First-principles data

short-circuited TiN(111)/Hf0.5Zr0.5O2(001)/TiN(111) capacitor with a polar Pca2_1 film and Ti-terminated electrodes, 8 cation planes thick, ordered alloy, rock-salt TiN strained to fit the film, abrupt single-domain model, polarization counted from cubic fluorite, with 1/6 O removed for each outermost cation at its top interface, polarized toward the top interface, at the interface that the polarization points away from; r²SCAN+rVV10 (remark: not checked against measurements); areal density of contacts from the film's Hf to the electrode's Ti 12.6 per nm²; shortest length of contacts from the film's Hf to the electrode's Ti 2.92 Å; mean length of contacts from the film's Hf to the electrode's Ti 3.39 Å
the aqueous cleavage of the Si-O bond of SiF3-OSiH3 (a cluster model of SiO2) by water (helped by F⁻), 3 further explicit waters, etchant at 1 mol/L, associative path; r²SCAN-D4/SMD//B3LYP-D4 (remark: this method missed its lab check); Gibbs energy of the reactant complex relative to the separated reactants (25 °C) 26.9 kJ/mol; Gibbs energy of the first intermediate relative to the separated reactants (adduct, 25 °C) -35.8 kJ/mol; Gibbs energy of the second transition state relative to the separated reactants (Si-O forms, 25 °C) -20.1 kJ/mol; Gibbs energy of the second intermediate relative to the separated reactants (adduct, 25 °C) -38.3 kJ/mol; Gibbs energy of the third intermediate relative to the separated reactants (adduct, 25 °C) -9.9 kJ/mol; Gibbs energy of the fourth transition state relative to the separated reactants (Si-F breaks and H transfer, 25 °C) 9.9 kJ/mol
Al2Sc (Fd-3m), Al on Sc's site paired with one Sc vacancy; r²SCAN (remark: this method missed its lab check on diffusion in compounds); migration barrier 1.26 eV; activation energy of diffusion, formation plus migration (stoichiometric crystal at 300 °C) 4.93 eV
the aqueous oxidation of the Ge-H bond of GeH(GeH3)2-H (a cluster model of germanium) by H2O2, 2 further explicit waters, etchant at 1 mol/L, one-step oxidation; LC-ωPBE-D3(BJ)/SMD//B3LYP-D4 (remark: this method missed its lab check; B3LYP-D4 and ωB97M-V disagree, so the saddle may be misplaced; ωB97M-V's barriers for Ge and SiGe are far above those from measured etch rates); Gibbs energy barrier at 25 °C (largest rise from the reactants or any minimum reached first) 181.8 kJ/mol; log10 of the Eyring rate per bond in s⁻¹ (25 °C, 1 mol/L of etchant) -19.1
α-quartz silica, pair made of a substitutional Mg impurity at the Si site and a substitutional C impurity at the Si site (Mg_{Si}–C_{Si}), charge -1, C1 symmetry, local vibrational mode: the highest of 2, mainly a stretch of O-C; r²SCAN; share of the mode's kinetic energy (on the defect's C) 0.65; share of the mode's kinetic energy (on an O 1.22 Å from the defect's C) 0.33; angle of the motion from the c axis (for the defect's C) 45 degrees
cubic yttrium oxide, Ga interstitial (Ga_{i}), lowest-energy state along the hop path; r²SCAN (remark: a rival form or path lies close; not checked against measurements); lowest principal value of the elastic dipole (positive if it expands the crystal) (charge +1, Fermi level at the valence band top) 6.1 eV; middle principal value of the elastic dipole (positive if it expands the crystal) (charge +1, Fermi level at the valence band top) 6.1 eV; highest principal value of the elastic dipole (positive if it expands the crystal) (charge +1, Fermi level at the valence band top) 17.5 eV
a-Si3N4 slab terminated by NH2 (4.3 nm⁻²) and NH (4.3 nm⁻²), Mo(CO)6 adsorbed on a full inhibitor layer of benzotriazole (bound by benzotriazole + NH2* → C6H4N3* + NH3; 3.4 per nm²), less one molecule per cell,, lateral cell area: 1.16 nm²; rev-vdW-DF2//r²SCAN+rVV10 (remark: not checked against measurements; one patch of a glass that a learned potential made; the slab has a lower form); molecular adsorption energy (negative if bound) -0.54 eV
gas-phase reaction YCp3(NHMe2) → YCp3 + HNMe2; PBE0-D3(BJ) (remark: not checked against measurements); bond dissociation enthalpy at 298 K 69.9 kJ/mol; reaction entropy at 298 K and 1 bar 167 J/(mol K)
the gas-phase dissociative ionization e⁻ + MnO → Mn⁺ + O + 2 e⁻; r²SCAN-D4//ωB97X-D3(BJ) (remark: not checked against measurements); thermochemical threshold energy at 0 K 11.78 eV
gaseous WF4, name: tungsten tetrafluoride; ωB97M-V//ωB97X-D3(BJ) (remark: not checked against measurements; spin-contaminated); anion vertical detachment energy 2.45 eV
N occupying the oxygen site in amorphous 2:2:1 In-Ga-Zn oxide, O site with Ga–O = 1.83 Å, Zn–O = 1.99 Å and In–O = 2.18 Å before defect formation; HSE06 (relaxed in HSE06) (remark: a learned potential made the glass; not checked against measurements, and a related check on crystals missed; the RPA puts such levels lower in energy; one site in one model); transition level below conduction band (+1/-1) 0.83 eV
CH3CH2CH2C adsorbed on Al-terminated θ-CuAl2(001); rev-vdW-DF2; net Bader charge on the adsorbate -2.00 e; work function change on adsorption (one adsorbate per 1.46 nm²) -0.08 eV; highest harmonic wavenumber of the adsorbate 2996 cm-1